DFT results

Calculations on C (space group Fd-3m) (+3% biaxial strain in the (110) plane, other dimensions held) with HSEsol yield a theoretical band-gap energy of 4.87 eV. Measurements on unstrained C (diamond II, Fd-3m) find a band gap of 5.47 eV.
With HISS+SOC, we obtain for rock-salt HfC (space group No. 225) a theoretical band-gap energy of 0.00 eV.